DFT results

1. 3C-SiC (space group F-43m), C on Si's site next to C on Si's site, 3C polytype, charge +1, spin 1/2, about Cs symmetry, nucleus: C with 4 C at 1.57 to 1.67 Å, part of the defect, 1.57 Å from the atom with the most spin: DFT-HSE06 A_iso(¹³C) -24.7 MHz, dipolar part of the ¹³C hyperfine interaction, (A∥ − A_iso)/2 0.68 MHz, Voronoi atomic spin population ρ -0.009 electrons, s-projected spin magnetization within the atom's PAW sphere -0.004 electrons, net p-electron spin within the atom's projector augmented-wave sphere -0.015 electrons
2. a-La2O3, reaction La-O + HCl → La-Cl + H-O of one molecule with one La-O bond, local geometry of one bond selected for a low transition state: length 2.33 Å, La–O–La angles involving it 104° and 141°, 5 O nearest neighbours at the attacked La, 3 La at the leaving O: r2SCAN on r2SCAN+rVV10 geometries (remark: the same calculation in r2SCAN+rVV10 missed its lab check on reaction energies; a learned potential made the glass; other bonds change too; the search is unsure in glasses with a metal; the molecule falls apart with no barrier; the attacked bond doesn't fully break) energy of reaction from the separated gas molecule and glass, negative when energetically favored -2.55 eV
3. perovskite CaTiO3 with 4 Na for Ca and 4 Nb for Ti in 8 formula units, one quasi-random cell, stress-free: HSE06 on r2SCAN+rVV10 geometries (remark: not checked against measurements; the perovskite cell's tilts and polarity may come from its cation order) energy measured from the phase-separated perovskites 0.5 CaTiO3 + 0.5 NaNbO3 51.6 meV per formula unit
4. rocksalt MgO, Ga_Mg-Na_Mg, charge -1, spin 1/2, about C2v symmetry, nucleus: O with 4 Mg at 2.02 to 2.12 Å, 1 Ga at 2.09 Å and 1 Na at 2.23 Å, 2.09 Å from the atom with the most spin, mean of 2 alike: r2SCAN on HSE06 geometries (remark: this charge is never the stable one; in a test radical the isotropic part was over 25% off the all-electron value) isotropic ¹⁷O hyperfine constant A_iso -113 MHz, anisotropic part b of the ¹⁷O hyperfine interaction (A∥ = a_iso + 2b) -10.5 MHz
5. hexagonal Hf (space group P63/mmc), Pb solute atom at an Hf lattice site near the I2 SF on (0001): DFT-r2SCAN (remark: not checked against measurements) segregation energy at the site closest to the fault plane (negative = bound) -0.557 eV
6. gaseous Cu(dmae)2, name: bis(2-dimethylaminoethoxo)copper: ωB97M-V without VV10//ωB97X-D3(BJ) (remark: not checked against measurements) isotropic static electronic polarizability 22.0 Å³
7. rutile SnO2 (space group P42/mnm), As on O's site, charge +3, As relaxed off the site, like an interstitial beside a vacancy, no free-carrier scattering, 1e20 defects/cm³: HSE06 (partly with r2SCAN force constants) + T-matrix and Boltzmann transport (remark: the same calculation in r2SCAN missed its lab check on dopants that give free carriers; the defect's scattering is probably a little low) mean inverse phonon lifetime at 1.5 THz from defect-induced force-constant changes alone 12 ns⁻¹, mean inverse phonon lifetime at 2 THz from defect-induced force-constant changes alone 100 ns⁻¹, mean inverse phonon lifetime at 3 THz from defect-induced force-constant changes alone 190 ns⁻¹, mean inverse phonon lifetime at 4 THz from defect-induced force-constant changes alone 150 ns⁻¹, mean inverse phonon lifetime at 6 THz from defect-induced force-constant changes alone 170 ns⁻¹, mean inverse phonon lifetime at 8 THz from defect-induced force-constant changes alone 180 ns⁻¹
8. the reaction CFO* → CF* + O* on Ir(100): harmonic transition-state theory on r2SCAN+rVV10//rev-vdW-DF2 (remark: the same calculation in rev-vdW-DF2 missed its lab check on barriers) log10(k_1/s⁻¹), forward step, T = 200 °C 4.5, log10(k_1/s⁻¹), forward step, T = 300 °C 5.9, log10(k_1/s⁻¹), forward step, T = 400 °C 6.8, log10 of the backward rate constant in site⁻¹ s⁻¹ at 300 °C and unit coverages 5.0
9. amorphous In-Ga-Zn-O (In:Ga:Zn = 1:4:1), hydroxyl's H at an O vacancy holding two H (charge +2): LAK on r2SCAN geometries (remark: such values missed their lab check, which had only other elements; a learned potential made the glass; some sites aren't minima in HSE06; some sites include a lasting rearrangement of the glass) absolute ²H quadrupole coupling constant C_Q, averaged over 9 sites 0.233 MHz, lowest absolute value of C_Q(²H) across 9 sites 0.169 MHz, largest absolute ²H quadrupole coupling constant C_Q among 9 sites 0.289 MHz, variability (1 SD) in the magnitude of the ²H QCC (C_Q) across 9 sites 0.034 MHz
10. diamond cubic Si, Ge_Si-In_Si, μ_tot(q = 0) = 1 μB, μ_tot(q = -1) = 0 μB: HSE06 + one-dimensional multiphonon theory (remark: the carrier changes its orbital on the way; from an extrapolated curve; near or past the s-wave limit, so it only shows fast capture; such values missed their lab check badly, and real capture can be far faster) hole-capture cross section of the -1 charge state at 300 K, direct multiphonon process 5.6e-13 cm², hole-capture cross section of the -1 charge state at 150 K, direct multiphonon process 1.1e-12 cm², hole-capture cross section of the -1 charge state at 450 K, direct multiphonon process 3.6e-13 cm², hole capture coefficient C_p at 300 K by direct multiphonon capture, initial charge state -1 8.8e-06 cm³/s, E_a(σ_p) near 300 K, q = -1 before capture -0.03 eV
11. α-Ge, N_Ge-Sn_Ge, μ_tot(q = 0) = 1 μB, μ_tot(q = -1) = 0 μB: DFT-HSE06 (remark: one vibration describes it poorly; from an extrapolated curve; such values missed their lab check) Huang–Rhys factor in charge state 0, starting from the geometry of charge state -1 23
12. triclinic ordered GeSe0.25S0.75 (space group P-1), C_i center, ordered alloy, under the most favorable growth conditions for the defect, Δμ_C = 0 eV relative to the elemental phase: r2SCAN+rVV10 with HSE06 band edges (remark: a lower state may be missing; not checked against measurements) formation energy E_f of the defect with charge -2 for a Fermi level at the top of the valence band 4.46 eV, defect formation energy with E_F halfway between the VBM and CBM 2.85 eV
13. amorphous Ga-Zn oxide (Ga:Zn = 2:1), Ga atom (neighbours O at 1.82, 1.84, 1.90 and 1.94 Å; nearest metal Zn at 2.84 Å; 3.3 Å from the defect) at interstitial H (charge +1; as a hydroxyl; nearest metals Ga at 2.3 Å, Ga at 2.6 Å, Ga at 2.7 Å, Ga at 3.1 Å and Ga at 3.3 Å): LAK on r2SCAN geometries (remark: such values missed their lab check; a learned potential made the glass; includes a lasting rearrangement of the glass) ⁷¹Ga quadrupolar coupling constant C_Q 24.8 MHz, EFG asymmetry parameter η 0.83
14. antiferrodistortive O3SrTi, Tc_Ti center, charge +2, spin 1/2, about C1 symmetry, nucleus: O with 1 Tc at 1.82 Å, 1 Ti at 2.21 Å and 2 Sr at 2.73 Å, 1.82 Å from the atom with the most spin: DD-PBE0 on HSE06 geometries (remark: some of the distortion may be the host's own) isotropic ¹⁷O hyperfine constant A_iso 2.11 MHz, anisotropic part b of the ¹⁷O hyperfine interaction (A∥ = a_iso + 2b) -2.12 MHz, nuclear quadrupole coupling constant of ¹⁷O -0.91 MHz, Voronoi atomic spin population ρ -0.027 electrons
15. (101)-oriented alpha-cristobalite SiO2 with 4.9 Q3 Si-OH surface sites per nm², band of the rock of CH3 bonded to N (mixed with the antisymmetric deformation of CH3 bonded to N; Si-N stretch of N bonded to two C and Si; the highest in wavenumber of 4 such; one mode per cell) at the reacting site after the step Hf-O-H* + SiH(NMe2)3 → Hf-O-SiH(NMe2)2* + HNMe2 (earlier: HfCl4 binds at O-H and loses Cl as HCl, then H2O replaces the grafted group's Cl with OH, releasing HCl (three times)), in-plane cell area of 1.6 nm²: DFT-PBEsol (remark: such values missed their lab check in r2SCAN+rVV10; the product may have lower forms) band position (harmonic approximation) 1287 1/cm
16. orthorhombic CaIn4Ni (space group Cmcm): r2SCAN + SOC (remark: not checked against measurements) areal ballistic conductance for transport normal to the (111) plane 0.513 ×10¹⁵ S/m², orientation-averaged ballistic conductance per unit area 0.459 ×10¹⁵ S/m²
17. gaseous RuO(CH2CHCHCH2)(CO)2: ωB97M-V//ωB97X-D3(BJ) ΔE_ST (triplet minus singlet) 9.6 kJ mol⁻¹
18. HfO2 (amorphous, 6.7 surface OH per nm²), surface O atom (bonded to H and Hf, and to Al of the adsorbate; level with the adsorbate-free surface's top heavy atom; one of 2 alike) beside intact adsorbed AlMeCl2, θ = 0.84 nm⁻²: HSE06 ΔSCF on r2SCAN+rVV10 geometries (remark: its lab check passed, but had no case like this; one small patch, and a learned potential made the glass; partly dissociated, with a bond stretched by over 18%) O 1s core-level binding energy (CLBE, from the surface's pre-adsorption vacuum level, aligned to one measured peak) 537.03 eV, O 1s chemical shift referenced to the substrate's own O 1s line 2.68 eV
19. HfSiO4 (space group I41/amd), F on O's site next to interstitial H, charge +1, spin 1/2, about C1 symmetry, nucleus: O with 1 Si at 1.64 Å and 2 Hf at 2.14 to 2.27 Å, 2.19 Å from the atom with the most spin: r2SCAN on HSE06 geometries (remark: this charge is never the stable one; in a test radical the isotropic part was over 25% off the all-electron value) isotropic ¹⁷O hyperfine constant A_iso -26.8 MHz, anisotropic part b of the ¹⁷O hyperfine interaction (A∥ = a_iso + 2b) -7.94 MHz
20. zincblende AlP, Pt_Al center: r2SCAN with HSE06 band edges (remark: spin-orbit coupling matters here, and is left out; less sure for a partly filled d or f shell) donor level (+/0) above E_v 0.87 eV, donor ionization energy (+/0) 1.42 eV, acceptor ionization energy (0/-) 1.31 eV, acceptor level (0/-) below E_c 0.97 eV
21. alpha-quartz GeO2 (space group P3121), Mg_Ge center, μ_tot(q = +1) = 1 μB, μ_tot(q = 0) = 0 μB: DFT-r2SCAN (remark: it has rearranged away from the named sites; the same atoms are lower as another defect; such energies were too low in their lab check) vertical emission energy for radiative electron capture at charge state +1 2.57 eV, E_abs for electron photoemission to the conduction band from q = 0 (vertical) 4.14 eV, vertical emission energy for radiative hole capture at charge state 0 0.07 eV, vertical valence-band-to-defect transition energy, initial charge +1 1.65 eV
22. bilayer of ZrSSe (S-Zr-Se from the bottom) in AbC AcB stacking, bottom-up stacking notation, uppercase anions: r2SCAN+rVV10 (remark: not checked against measurements) electrostatic potential difference (vacuum above minus vacuum below) -88.5 mV, interlayer electron transfer (bottom to top) -0.93 ×10¹² cm⁻²
23. amorphous In-Ga-Zn oxide (In:Ga:Zn = 2:1:3), O atom (bonded to 2 In and 2 Ga; 2.37 Å from the defect) at interstitial H (charge -1; as H on metal; nearest metals Zn at 1.7 Å, Ga at 1.8 Å, In at 2.6 Å, Ga at 3.0 Å and Zn at 3.0 Å): DFT-r2SCAN (remark: not checked against measurements; a learned potential made the glass; usually not the lowest form at this charge; without the cell's charged background, about 0.2 eV higher per unit of positive charge; with the core hole its sign may differ) initial-state O 1s core-level binding energy shift relative to the O average in the defect-free film 0.37 eV, O 1s binding energy shift in the initial-state approximation, relative to the same atom without the defect -0.28 eV
24. PbZrO3 (space group Pbam), Fe on Pb's site, on the 4g site with 4 O neighbours at a mean 2.50 Å: DFT-r2SCAN Bader charge of the Fe atom in charge state +3 1.64 e, Bader charge of the Fe atom in charge state +2 1.70 e, Bader charge of the Fe atom in charge state +1 1.51 e, Bader charge of the Fe atom in charge state 0 1.32 e, Bader charge of the Fe atom in charge state -1 0.93 e, Bader charge of the Fe atom in charge state -2 0.57 e